DFT results

a-GaZnO (Ga:Zn = 1:5), Zn atom (neighbours O at 1.83, 1.95 and 1.95 Å; nearest metal Zn at 2.76 Å; 3.89 Å from the defect) at an O vacancy (charge +2; the missing O was bonded to 2 Ga and 1 Zn; nearest metals Zn at 2.3 Å, Ga at 2.9 Å, Ga at 2.9 Å, Zn at 3.0 Å and Zn at 3.2 Å)
functional: r2SCAN
remark: such values missed their lab check; a learned potential made the glass; includes a lasting rearrangement of the glass
⁶⁷Zn C_Q: 52.3 MHz
EFG tensor asymmetry: 0.55

amorphous In-Zn oxide (In:Zn = 1:5), Zn atom (bonded to 5 O at 1.96 to 2.22 Å), defect-free, quenched sample 3
functional: LAK on r2SCAN geometries
remark: such values missed their lab check; a learned potential made the glass
⁶⁷Zn C_Q: -23.1 MHz

a-InZnO (In:Zn = 1:3), Zn atom (bonded to 4 O; 3.45 Å from the defect) at an O vacancy (charge 0; the missing O was bonded to 2 In and 1 Zn; nearest metals Zn at 1.2 Å, In at 1.9 Å, In at 2.1 Å, Zn at 3.2 Å and Zn at 3.4 Å)
functional: HSE06 on r2SCAN geometries
remark: such values missed their lab check; a learned potential made the glass
⁶⁷Zn C_Q: 12.7 MHz

amorphous multicomponent oxide with In, Ga and Zn cations in a mole ratio of 3:1:2, Zn atom (bonded to 4 O; 3.96 Å from the defect) at an O vacancy with one H 4.0 Å away (charge -1; as H on metal; the missing O was bonded to 2 In and 2 Zn; the metals nearest to the vacant site are In at 1.3 Å, In at 1.7 Å, In at 2.8 Å, Zn at 3.8 Å and Ga at 3.8 Å)
functional: LAK on r2SCAN geometries
remark: such values missed their lab check; a learned potential made the glass; metals trap two of the electrons, and in HSE06 such forms are almost never as stable as charge +1
⁶⁷Zn C_Q: 31.0 MHz

a-GaZnO (Ga:Zn = 1:2), Zn atom (bonded to 4 O at 1.95 to 2.12 Å), quenched sample no. 4, free of defects
functional: r2SCAN with semicore states
remark: such values missed their lab check; a learned potential made the glass
⁶⁷Zn C_Q: 31.4 MHz

a-InZnO (In:Zn = 2:1), Zn atom (bonded to 4 O; 3.57 Å from the defect) at an O vacancy holding one H (charge +1; as H on metal; the missing O was bonded to 4 In and 1 Zn; nearest metals Zn at 2.1 Å, In at 2.3 Å, In at 2.3 Å, In at 2.5 Å and In at 2.7 Å)
functional: HSE06 on r2SCAN geometries
remark: such values missed their lab check; a learned potential made the glass
⁶⁷Zn C_Q: -26.7 MHz

amorphous In-Ga-Zn oxide (In:Ga:Zn = 1:3:6), Zn atom (with a share of the trapped electrons; neighbours O at 1.99, 2.03 and 2.15 Å; nearest metal Zn at 2.41 Å; 2.61 Å from the defect) at interstitial H (charge -1; as a hydroxyl; nearest metals Zn at 2.6 Å, Zn at 2.6 Å, Zn at 2.6 Å, Ga at 2.6 Å and Zn at 2.8 Å)
functional: HSE06 on r2SCAN geometries
remark: such values missed their lab check; a learned potential made the glass; it may ionize in a larger cell; metals trap two of the electrons, and in HSE06 such forms are almost never as stable as charge +1; includes a lasting rearrangement of the glass
⁶⁷Zn C_Q: 24.4 MHz
EFG tensor asymmetry: 0.59

a-GaZnO (Ga:Zn = 2:1), Zn atom (bonded to 4 O; 3.43 Å from the defect) at interstitial H (charge -1; as a hydroxyl; nearest metals Ga at 2.4 Å, Zn at 2.5 Å, Ga at 2.7 Å, Zn at 2.8 Å and Ga at 2.9 Å)
functional: r2SCAN
remark: such values missed their lab check; a learned potential made the glass; metals trap two of the electrons; includes a lasting rearrangement of the glass
⁶⁷Zn C_Q: -18.1 MHz
EFG tensor asymmetry: 0.14

low-density amorphous InGaZnO4 (5.53 g/cm³), Zn atom (neighbours O at 1.89, 2.00 and 2.00 Å; H at 1.66 Å; nearest metal Zn at 2.79 Å; 1.66 Å from the defect) at two interstitial H from a split H2 (charge 0; as one H on metal and a hydroxyl; the metals nearest to either H are Zn at 1.7 Å, Zn at 1.7 Å, Zn at 2.3 Å, Ga at 2.4 Å and Ga at 2.6 Å)
functional: HSE06 on r2SCAN geometries
remark: such values missed their lab check; a learned potential made the glass
⁶⁷Zn C_Q: -13.6 MHz
EFG tensor asymmetry: 0.40

amorphous multicomponent oxide with In, Ga and Zn cations in a mole ratio of 5:1:6, Zn atom (bonded to 4 O at 1.95 to 2.02 Å), quenched sample no. 7, free of defects
functional: LAK on r2SCAN geometries
remark: such values missed their lab check; a learned potential made the glass
⁶⁷Zn C_Q: -14.1 MHz

amorphous multicomponent oxide with In, Ga and Zn cations in a mole ratio of 2:1:1, Zn atom (bonded to 4 O at 1.92 to 2.10 Å), quenched sample no. 8, free of defects
functional: r2SCAN with semicore states
remark: such values missed their lab check; a learned potential made the glass
⁶⁷Zn C_Q: 27.5 MHz

amorphous In-Ga-Zn oxide (In:Ga:Zn = 10:1:1), Zn atom (bonded to 4 O; 3.66 Å from the defect) at interstitial H (charge +1; as a hydroxyl; nearest metals In at 2.6 Å, Ga at 2.7 Å, In at 2.7 Å, In at 3.3 Å and In at 3.4 Å)
functional: r2SCAN
remark: such values missed their lab check; a learned potential made the glass; includes a lasting rearrangement of the glass
⁶⁷Zn C_Q: 18.8 MHz
EFG tensor asymmetry: 0.06

amorphous multicomponent oxide with In, Ga and Zn cations in a mole ratio of 1:1:2, Zn atom (bonded to 4 O; 2.66 Å from the defect) at interstitial H (charge -1; as a hydroxyl; nearest metals Zn at 2.5 Å, Zn at 2.5 Å, Zn at 2.7 Å, Ga at 2.8 Å and In at 3.1 Å)
functional: HSE06 on r2SCAN geometries
remark: such values missed their lab check; a learned potential made the glass; it may ionize in a larger cell; metals trap two of the electrons, and in HSE06 such forms are almost never as stable as charge +1; includes a lasting rearrangement of the glass
⁶⁷Zn C_Q: 9.3 MHz

a-InZnO (In:Zn = 1:2), Zn atom (neighbours O at 1.99, 1.99, 1.99 and 2.07 Å; H at 1.78 Å; nearest metal Zn at 2.93 Å; 1.78 Å from the defect) at an O vacancy with one H 2.9 Å away (charge -1; as H on metal; the missing O was bonded to 1 In and 3 Zn; the metals nearest to the vacant site are Zn at 1.5 Å, Zn at 1.6 Å, Zn at 1.9 Å, In at 2.7 Å and In at 2.9 Å)
functional: LAK on r2SCAN geometries
remark: such values missed their lab check; a learned potential made the glass; metals trap two of the electrons, and in HSE06 such forms are almost never as stable as charge +1
⁶⁷Zn C_Q: -11.7 MHz
EFG tensor asymmetry: 0.87

amorphous In-Ga-Zn oxide (In:Ga:Zn = 3:1:1), Zn atom (bonded to 3 O; to 4 O without the defect; 1.79 Å from the defect) at an O vacancy (charge 0; the missing O was bonded to 2 In and 2 Zn; nearest metals Zn at 1.6 Å, Zn at 1.8 Å, In at 1.8 Å, In at 2.5 Å and Zn at 3.7 Å)
functional: r2SCAN
remark: such values missed their lab check; a learned potential made the glass
⁶⁷Zn C_Q: 19.4 MHz
EFG tensor asymmetry: 0.14

amorphous multicomponent oxide with In, Ga and Zn cations in a mole ratio of 1:3:2, Zn atom (bonded to 4 O; 3.74 Å from the defect) at interstitial H (charge -1; as a hydroxyl; nearest metals Ga at 2.4 Å, Zn at 2.5 Å, In at 2.6 Å, Zn at 2.8 Å and Zn at 2.8 Å)
functional: HSE06 on r2SCAN geometries
remark: such values missed their lab check; a learned potential made the glass; metals trap two of the electrons, and in HSE06 such forms are almost never as stable as charge +1
⁶⁷Zn C_Q: 49.8 MHz

a-GaZnO (Ga:Zn = 1:1), Zn atom (bonded to 4 O; 3.15 Å from the defect) at interstitial H (charge -1; as H on metal; nearest metals Zn at 1.6 Å, Ga at 1.8 Å, Zn at 2.4 Å, Ga at 3.0 Å and Zn at 3.1 Å)
functional: HSE06 on r2SCAN geometries
remark: such values missed their lab check; a learned potential made the glass; usually not the lowest form at this charge
⁶⁷Zn C_Q: 21.2 MHz

amorphous multicomponent oxide with In, Ga and Zn cations in a mole ratio of 1:1:4, Zn atom (neighbours O at 1.87, 1.88 and 1.88 Å; nearest metal Zn at 2.99 Å; 2.47 Å from the defect) at an O vacancy (charge +2; the missing O was bonded to 4 Zn; nearest metals Zn at 1.9 Å, Zn at 2.0 Å, Zn at 2.2 Å, Zn at 2.5 Å and Zn at 3.4 Å)
functional: r2SCAN
remark: such values missed their lab check; a learned potential made the glass; includes a lasting rearrangement of the glass
⁶⁷Zn C_Q: 55.3 MHz
EFG tensor asymmetry: 0.17

a-InZnO (In:Zn = 5:1), Zn atom (bonded to 4 O; 2.57 Å from the defect) at interstitial H (charge -1; as a hydroxyl; nearest metals Zn at 2.6 Å, In at 2.6 Å, In at 2.7 Å, In at 2.8 Å and In at 2.8 Å)
functional: r2SCAN
remark: such values missed their lab check; a learned potential made the glass; it may ionize in a larger cell; metals trap two of the electrons, and in HSE06 such forms are almost never as stable as charge +1; includes a lasting rearrangement of the glass; the sign means little, as η is near 1
⁶⁷Zn C_Q: -24.4 MHz
EFG tensor asymmetry: 0.95

amorphous In-Ga-Zn oxide (In:Ga:Zn = 1:4:1), Zn atom (with a share of the trapped electrons; neighbours O at 1.98 and 2.07 Å; nearest metal Ga at 2.47 Å; 1.25 Å from the defect) at an O vacancy (charge 0; the missing O was bonded to 2 Ga and 1 Zn; nearest metals Zn at 1.3 Å, Ga at 1.5 Å, Ga at 2.9 Å, Ga at 3.2 Å and Ga at 3.3 Å)
functional: HSE06 on r2SCAN geometries
remark: such values missed their lab check; a learned potential made the glass; the sign means little, as η is near 1
⁶⁷Zn C_Q: -34.6 MHz
EFG tensor asymmetry: 0.90

amorphous multicomponent oxide with In, Ga and Zn cations in a mole ratio of 2:1:2, Zn atom (bonded to 5 O at 1.91 to 2.22 Å), quenched sample no. 6, free of defects
functional: LAK on r2SCAN geometries
remark: such values missed their lab check; a learned potential made the glass
⁶⁷Zn C_Q: 29.1 MHz

a-GaZnO (Ga:Zn = 5:1), Zn atom (bonded to 5 O; to 6 O without the defect; 2.72 Å from the defect) at interstitial H (charge -1; as a hydroxyl; nearest metals Ga at 2.4 Å, Ga at 2.6 Å, Zn at 2.7 Å, Ga at 3.0 Å and Ga at 3.2 Å)
functional: LAK on r2SCAN geometries
remark: such values missed their lab check; a learned potential made the glass; metals trap two of the electrons; includes a lasting rearrangement of the glass
⁶⁷Zn C_Q: 20.3 MHz

amorphous multicomponent oxide with In, Ga and Zn cations in a mole ratio of 5:1:3, Zn atom (bonded to 4 O; 2.62 Å from the defect) at interstitial H (charge -1; as H on metal; nearest metals Zn at 1.7 Å, In at 1.9 Å, Zn at 2.6 Å, In at 3.2 Å and In at 3.3 Å)
functional: r2SCAN
remark: such values missed their lab check; a learned potential made the glass; usually not the lowest form at this charge; includes a lasting rearrangement of the glass
⁶⁷Zn C_Q: -14.0 MHz
EFG tensor asymmetry: 0.84

amorphous In-Zn oxide (In:Zn = 1:1), Zn atom (bonded to 4 O; 3.16 Å from the defect) at interstitial H (charge -1; as H on metal; nearest metals In at 1.8 Å, In at 1.9 Å, Zn at 2.9 Å, Zn at 3.0 Å and Zn at 3.2 Å)
functional: HSE06 on r2SCAN geometries
remark: such values missed their lab check; a learned potential made the glass; usually not the lowest form at this charge; the sign means little, as η is near 1
⁶⁷Zn C_Q: -25.4 MHz